DFT results

With DFT-r2SCAN, we obtain for N on O's site with added H near the interface of amorphous SiO2 on β-Ga2O3(-201) (3.1 Å into the β-Ga2O3 from interface 1) (remark: one site in one model; not checked against measurements) a binding energy with respect to atomic H (positive = exothermic binding), q = 0 → 0 of 4.36 eV, a binding energy (positive if bound) relative to a free H atom (Fermi level at mid-gap of β-Ga2O3) of 3.78 eV and a binding energy (positive if bound) relative to a free H atom (Fermi level at the CBM of β-Ga2O3) of 2.27 eV.
With DFT-HSE06, we obtain for V_O + H near the interface of a-ZrO2 on a-Al2O3 (0.6 Å into the amorphous ZrO2 from interface 1) (remark: one site in one model; not checked against measurements) a binding energy with respect to atomic H (positive = exothermic binding), q = 0 → 0 of 2.72 eV and a binding energy of H relative to a free H atom (positive if bound), Fermi level at the CBM of amorphous ZrO2 of 3.05 eV.
Calculations on an N vacancy with added H near the interface of pseudomorphic Al0.25Ga0.75N on GaN(0001) (1.0 Å into the Al0.25Ga0.75N from interface 1, the Ga face, (0001), of GaN against Al0.25Ga0.75N) with HISS (remark: one site in one model; the passivant doesn't stay bonded at the defect; its depth differs with its charge; not checked against measurements) yield a binding energy with respect to atomic H (positive = exothermic binding), q = +3 → +3 of 1.75 eV and a binding energy relative to an isolated H atom (positive if bound) with the Fermi level at the valence band maximum of GaN of 2.80 eV.
With DFT-HSE06, we obtain for a Si dangling bond (backed by two Si and one O) with added H near the interface of Al-doped HfO2/SiO2 on Si(001) (0.5 Å into the Si from interface 4, the lower (001) face of Si against SiO2) (remark: one site in one model; a lower structure may be missing; this method missed its lab check) a binding energy with respect to atomic H (positive = exothermic binding), q = 0 → 0 of 3.65 eV, a hydrogen binding energy referenced to the free atom for a Fermi level at the silicon valence band edge (positive when bound) of 3.37 eV, a binding energy Eb with respect to a free H atom (EF at Si mid-gap, Eb > 0 if bound) of 3.65 eV and a binding energy relative to an isolated H atom with the Fermi level at the Si conduction band minimum (positive = bound) of 3.65 eV.
With DFT-r2SCAN, we obtain for an N vacancy with added H near the interface of Si3N4 on the polar faces of GaN (1.4 Å into the GaN from interface 1, the Ga face, (0001), of GaN against Si3N4) (remark: one site in one model; the passivant doesn't stay bonded at the defect; the defect moves or rebonds away from this site; its depth differs with its charge; not checked against measurements) a binding energy with respect to atomic H (positive = exothermic binding), q = +1 → +1 of 2.55 eV and a binding energy with respect to atomic H (positive = exothermic binding), q = 0 → 0 of 3.30 eV.
With DFT-HSE06, we obtain for an O vacancy–H complex near the amorphous Al2O3/bixbyite In2O3(001) interface (5.2 Å into the amorphous Al2O3 from interface 1) (remark: one site in one model; the defect moves or rebonds away from this site; a lower structure may be missing; the passivant doesn't stay bonded at the defect; includes a wider rearrangement of the stack; its depth differs with its charge; not checked against measurements) a binding energy with respect to atomic H (positive = exothermic binding), q = +2 → +2 of -0.38 eV.
Calculations on C_O with added H near the a-HfO2/a-InGaZn4O7 interface (0.2 Å into the amorphous HfO2 from interface 1) with DFT-r2SCAN (remark: one site in one model; includes a wider rearrangement of the stack; an unsure charge correction; its depth differs with its charge; the passivant doesn't stay bonded at the defect; not checked against measurements) yield a binding energy with respect to atomic H (positive = exothermic binding), q = +5 → +5 of 3.55 eV, a dissociation energy for release of a free H atom, EF = E_VBM of a-InGaZn4O7 of 3.85 eV, a binding energy with respect to atomic H (positive = exothermic binding) at EF = EV + Eg/2 of amorphous InGaZn4O7 of 3.19 eV and a binding energy of H relative to a free H atom (positive if bound), Fermi level at the CBM of amorphous InGaZn4O7 of 2.73 eV.
With DFT-r2SCAN, we obtain for P_Si + H near the SiO2/Si(001) interface (model 3) (3.4 Å into the Si from interface 1) (remark: one site in one model; not checked against measurements) a binding energy with respect to atomic H (positive = exothermic binding), q = +1 → +1 of 1.32 eV, a hydrogen binding energy referenced to the free atom for a Fermi level at the silicon valence band edge (positive when bound) of 1.50 eV, a binding energy Eb with respect to a free H atom (EF at Si mid-gap, Eb > 0 if bound) of 1.79 eV and a binding energy relative to an isolated H atom with the Fermi level at the Si conduction band minimum (positive = bound) of 2.17 eV.
With DFT-HSE06, we obtain for As on Si's site with added H near the interface of HfO2/SiO2 on Si0.75Ge0.25(001) strained to Si (3.1 Å into the Si0.75Ge0.25 from interface 1, the upper (001) face of Si0.75Ge0.25 against SiO2) (remark: one site in one model; the passivant doesn't stay bonded at the defect; not checked against measurements) a binding energy relative to an isolated H atom (positive if bound) with the Fermi level at the valence band maximum of Si0.75Ge0.25 of 1.02 eV, a binding energy relative to an isolated H atom with the Fermi level at midgap of Si0.75Ge0.25 (positive = bound) of 1.47 eV and a H binding energy Eb (free-atom reference, positive if bound, EF at the Si0.75Ge0.25 CBM) of 1.93 eV.
With DFT-HSE06, we obtain for As on Ga's site with added H near the interface of Al2O3 on cation-terminated In0.5Ga0.5As(001) (0.6 Å into the In0.5Ga0.5As from interface 1, the upper cation-terminated (001) face of In0.5Ga0.5As against Al2O3) (remark: one site in one model; not checked against measurements) a binding energy with respect to atomic H (positive = exothermic binding), q = -1 → -1 of 2.57 eV.
Calculations on V_O + H near the interface of a-La2O3 on a-SiO2 (1.8 Å into the amorphous La2O3 from interface 1) with DFT-HSE06 (remark: one site in one model; the defect moves or rebonds away from this site; a lower structure may be missing; the passivant doesn't stay bonded at the defect; includes a wider rearrangement of the stack; an unsure charge correction; not checked against measurements) yield a dissociation energy for release of a free H atom, EF = E_VBM of a-La2O3 of 5.37 eV and a binding energy with respect to atomic H (positive = exothermic binding) at EF = EV + Eg/2 of amorphous La2O3 of 3.01 eV.
With HISS, we obtain for (V_O + H) near the interface of amorphous SiO2 with overlying orthorhombic Hf0.5Zr0.5O2(100) (0.7 Å into the orthorhombic Hf0.5Zr0.5O2 from interface 1) (remark: one site in one model; the defect moves or rebonds away from this site; the passivant doesn't stay bonded at the defect; its depth differs with its charge; not checked against measurements) a binding energy with respect to atomic H (positive = exothermic binding), q = +2 → +2 of 0.58 eV.
With DFT-HSE06, we obtain for C_O with added H near the a-Al2O3/a-InGa3Zn2O8 interface (1.0 Å into the amorphous InGa3Zn2O8 from interface 1) (remark: one site in one model; not checked against measurements) a binding energy with respect to atomic H (positive = exothermic binding), q = -1 → -1 of 4.27 eV.
With DFT-r2SCAN, we obtain for V_O + H near the interface of m-HfO2(001) on amorphous SiO2 (1.5 Å into the monoclinic HfO2 from interface 1) (remark: one site in one model; the defect moves or rebonds away from this site; the passivant doesn't stay bonded at the defect; its depth differs with its charge; not checked against measurements) a binding energy with respect to atomic H (positive = exothermic binding), q = +2 → +2 of 1.18 eV, a binding energy (positive if bound) relative to a free H atom (Fermi level at the VBM of monoclinic HfO2) of 4.28 eV and a binding energy (positive if bound) relative to a free H atom (Fermi level at mid-gap of monoclinic HfO2) of 1.99 eV.
With DFT-HSE06, we obtain for a Ga dangling bond (backed by three N) with added H near the interface of SiO2 on GaN(1-100) (0.6 Å into the GaN from interface 1) (remark: one site in one model; a lower structure may be missing; the passivant doesn't stay bonded at the defect; the defect moves or rebonds away from this site; its depth differs with its charge; not checked against measurements) a binding energy with respect to atomic H (positive = exothermic binding), q = +1 → +1 of 1.74 eV.
With DFT-HSE06, we obtain for near-interface C_O with added H in a-SiO2/a-InGaZnO4 (model 2) (3.4 Å into the amorphous InGaZnO4 from interface 2) (remark: one site in one model; includes a wider rearrangement of the stack; its depth differs with its charge; not checked against measurements) a binding energy of H relative to a free H atom (positive if bound), Fermi level at the CBM of amorphous InGaZnO4 of 2.80 eV.